DFT results

At the DFT-PBEsol level, Sn replacing Zn in LaAgZn2 (#225) (1/16 substitution) shows an electronic DOS in a window of about ±0.4 eV centered on the Fermi energy of 0.423 states/eV per atom. According to r²SCAN+SOC, a (010) slab of Sc2V2O7 (#12) (4.4 Å thick) has an ionisation energy of 2.81 eV. According to MACE-MPA-0 (machine-learned potential), ZrOs3B2 (#191) has an atomic volume of 13.0 Å^3/atom. At the rSCAN level, As replacing P in Hf2PSe (#160) (As doping level: 25%) shows an electronic DOS in a window of about ±0.4 eV centered on the Fermi energy of 0.559 states/eV per atom. At the DFT-PBEsol level, Ag2B2TeSe3 (#1) shows a ΔE_f of 0.01 eV per atom. At the DFT-r2SCAN level, the neutral Cr vacancy (site 2 of 2) in Ba3Cr2S6 (#167) (simulation box of 44 atoms) (remark: not the ground state) shows a total magnetic moment per cell of 18 μ_B and a maximum spin magnetic moment on a single atom of 2.878 μ_B. At the MVS level, a two-dimensional (2D) nanosheet of ReTe2 (#2) (2-layer) shows a calculated minimum direct band gap of 1.112 eV. At the DFT-HSE06 level, the neutral Se vacancy (next to 1 In and 2 Sb) in a sheet of InSbSe3 (simulation box of 20 atoms) shows an ionisation energy of 5.06 eV. According to HISS, a (11-20) slab of MgCd3SeTe3 (#156) (11.3 Å thick) has an ionisation energy of 6.24 eV. At the DFT-HSE06 level, a neutral Al-on-Sb antisite (site 2 of 3) in GaAl5As3Sb3 (#6) (simulation box of 48 atoms) (remark: doubtful) shows a calculated maximum gap around the Fermi energy of 0.598 eV and a calculated energy gap between occupied and unoccupied states of 0.598 eV. According to MEAM (force field), MnFe5Ni (#107) has an atomic volume of 11.8 Å^3/atom. According to r²SCAN-L, Nb replacing vanadium (next to 2 Ru and 6 V) in V8Ru (#139) (1/24 substitution) (remark: doubtful: it includes the strain energy of another functional's geometry) has a ΔE_sub of 0.37 eV.